hydrogen-passivated (2×1) reconstruction of the germanium (001) surface, outside the reaction site, reaction SbH3(g) → SbH2* + H* (dissociative adsorption; SbH2 goes to the Sn atom and H to the Ge atom) at the two atoms of one dimer (bare Ge and bare Sn), 2.56 nm² slab cell by r2SCAN+rVV10 → transition-state interatomic distance of the Sb–Sn bond made in the reaction 3.57 Å, transition-state interatomic distance of the H–Ge bond made in the reaction 1.62 Å, transition-state interatomic distance of the Sb–H bond broken in the reaction 2.24 Å, lower bound on the magnitude of the imaginary frequency at the transition state 200 cm-1